Computed values

r2SCAN with half a core hole predicts that a random O atom in amorphous indium-zinc oxide (2:1 In:Zn) (in the absence of defects) (remark: such values missed their lab check; a learned potential made the glass) has a center of gravity of the O K-edge absorption spectrum between 528 and 548 eV (broadened by 1 eV, calibrated against the measured peak of ZnO, highest of 64 sites) of 539.22 eV, a 1σ width of the distribution of O K-edge spectral centroids over 64 absorbing sites of 0.26 eV, an O K-edge XAS centroid (528–548 eV, 1 eV broadening, calibrated to the measured ZnO peak), averaged over the 4 sites bonded to 2 In and 1 Zn of 538.54 eV, an O K-edge XAS centroid (528–548 eV, 1 eV broadening, calibrated to the measured ZnO peak), averaged over the 9 sites bonded to 2 In and 2 Zn of 538.60 eV, a mean O K-edge centroid energy for O bonded to 3 In (10 sites, 528–548 eV window, 1 eV broadening, calibrated against the experimental ZnO peak) of 538.33 eV and an O K-edge XAS centroid (528–548 eV, 1 eV broadening, calibrated to the measured ZnO peak), averaged over the 26 sites bonded to 3 In and 1 Zn of 538.39 eV. r2SCAN with a full core hole gives the O atom (of those within 4 Å) whose 1s level changes most at an O vacancy (charge 0) in amorphous In-Ga-Zn-O (In:Ga:Zn = 2:1:3) (remark: such values missed their lab check; a learned potential made the glass; some sites may ionize in a larger cell; some sites include a lasting rearrangement of the glass) an O K-edge XAS centroid (528–548 eV, 1 eV broadening, calibrated to the measured ZnO peak), averaged over the 4 sites bonded to 2 In and 2 Zn of 538.32 eV, a centroid of the O K-edge X-ray absorption spectrum between 528 and 548 eV, broadened by 1 eV, aligned to the experimental peak of ZnO and averaged over the 5 sites where O is coordinated by 1 In, 1 Ga and 2 Zn of 538.57 eV, an O K-edge XAS onset shift vs. the same atom without the defect (mean of 27 sites) of -0.35 eV, a defect-induced shift of the O K-edge XAS onset for the same atom (lowest of 27 sites) of -1.20 eV, a displacement of the oxygen K-edge absorption threshold energy from the same atom's defect-free value, maximum over 27 sites of 0.14 eV and an O K-edge onset shift std. dev. (1σ, 27 sites) of 0.28 eV. r2SCAN with half a core hole gives the O atom (of those within 4 Å) whose 1s level changes most at an O vacancy (charge +2) in amorphous In-Ga-Zn-O (In:Ga:Zn = 5:1:3) (remark: such values missed their lab check; a learned potential made the glass; some sites aren't minima in HSE06; some sites include a lasting rearrangement of the glass) a 27-site mean of the normalised first moment M_1/M_0 of the O K-edge XAS (528–548 eV integration window, 1 eV broadening, calibrated against the measured ZnO peak) of 538.53 eV, a normalized first moment of the O K-edge XAS over 528–548 eV (1 eV broadening, energy axis aligned to the experimental ZnO peak, lowest of 27 sites) of 538.01 eV, a center of gravity of the O K-edge absorption spectrum between 528 and 548 eV (broadened by 1 eV, calibrated against the measured peak of ZnO, highest of 27 sites) of 538.99 eV, a 1σ width of the distribution of O K-edge spectral centroids over 27 absorbing sites of 0.27 eV, an O K-edge XAS centroid (528–548 eV, 1 eV broadening, calibrated to the measured ZnO peak), averaged over the 6 sites bonded to 2 In and 2 Zn of 538.43 eV and an O K-edge XAS centroid (528–548 eV, 1 eV broadening, calibrated to the measured ZnO peak), averaged over the 5 sites bonded to 3 In and 1 Zn of 538.32 eV. LAK with a full core hole on r2SCAN geometries gives a hydroxyl's O at interstitial H (charge +1) in amorphous Ga2O3 (remark: such values missed their lab check; a learned potential made the glass; some sites include a lasting rearrangement of the glass) a 31-site mean of the normalised first moment M_1/M_0 of the O K-edge XAS (528–548 eV integration window, 1 eV broadening, calibrated against the measured ZnO peak) of 539.70 eV, a normalized first moment of the O K-edge XAS over 528–548 eV (1 eV broadening, energy axis aligned to the experimental ZnO peak, lowest of 31 sites) of 539.11 eV, a center of gravity of the O K-edge absorption spectrum between 528 and 548 eV (broadened by 1 eV, calibrated against the measured peak of ZnO, highest of 31 sites) of 540.19 eV, a 1σ width of the distribution of O K-edge spectral centroids over 31 absorbing sites of 0.26 eV, a mean O K-edge centroid energy for O bonded to 2 Ga (26 sites, 528–548 eV window, 1 eV broadening, calibrated against the experimental ZnO peak) of 539.69 eV and a mean O K-edge centroid energy for O bonded to 3 Ga (5 sites, 528–548 eV window, 1 eV broadening, calibrated against the experimental ZnO peak) of 539.73 eV. r2SCAN with a full core hole gives the O atom (of those within 4 Å) whose 1s level changes most at an O vacancy (charge 0) in amorphous In-Ga-Zn-O (In:Ga:Zn = 3:2:1) (remark: such values missed their lab check; a learned potential made the glass; some sites may ionize in a larger cell; some sites aren't minima in HSE06; some sites include a lasting rearrangement of the glass) a mean O K-edge centroid energy for O bonded to 3 In (3 sites, 528–548 eV window, 1 eV broadening, calibrated against the experimental ZnO peak) of 538.24 eV, a centroid of the O K-edge X-ray absorption spectrum between 528 and 548 eV, broadened by 1 eV, aligned to the experimental peak of ZnO and averaged over the 7 sites where O is coordinated by 1 In, 1 Ga and 1 Zn of 538.55 eV, an O K-edge XAS onset shift vs. the same atom without the defect (mean of 32 sites) of -0.31 eV, a defect-induced shift of the O K-edge XAS onset for the same atom (lowest of 32 sites) of -1.02 eV, a displacement of the oxygen K-edge absorption threshold energy from the same atom's defect-free value, maximum over 32 sites of 0.30 eV and an O K-edge onset shift std. dev. (1σ, 32 sites) of 0.29 eV. LAK with a full core hole on r2SCAN geometries gives the O atom (of those within 4 Å) whose 1s level changes most at an O vacancy (charge 0) in InGaZnO4 in a low-density amorphous state at 5.53 g/cm³ (remark: such values missed their lab check; a learned potential made the glass; some sites may ionize in a larger cell; some sites include a lasting rearrangement of the glass) an O K-edge XAS centroid (528–548 eV, 1 eV broadening, calibrated to the measured ZnO peak), averaged over the 5 sites bonded to 2 Ga and 1 Zn of 538.71 eV, an O K-edge XAS centroid (528–548 eV, 1 eV broadening, calibrated to the measured ZnO peak), averaged over the 5 sites bonded to 2 In and 1 Ga of 538.32 eV, an O K-edge XAS centroid (528–548 eV, 1 eV broadening, calibrated to the measured ZnO peak), averaged over the 4 sites bonded to 1 In and 2 Ga of 538.64 eV, a centroid of the O K-edge X-ray absorption spectrum between 528 and 548 eV, broadened by 1 eV, aligned to the experimental peak of ZnO and averaged over the 7 sites where O is coordinated by 1 In, 1 Ga and 1 Zn of 538.58 eV, an O K-edge XAS onset shift vs. the same atom without the defect (mean of 32 sites) of -0.29 eV and a defect-induced shift of the O K-edge XAS onset for the same atom (lowest of 32 sites) of -1.27 eV.